Simulation summary

* a-InGaZnO<sub>4</sub> obtained at a quenching rate of 270 K ps⁻¹, mean spectrum of 8 random O atoms, defect-free quenched configuration #2, spectral broadening 1 eV, measured ZnO peak used as the energy calibration standard: r2SCAN with a full core hole (remark: not checked against measurements; a learned potential made the glass) absolute height of the 1st of 2 peaks in the oxygen K-edge absorption spectrum 0.95 Mb, absolute height of the 2nd of 2 peaks in the oxygen K-edge absorption spectrum 0.77 Mb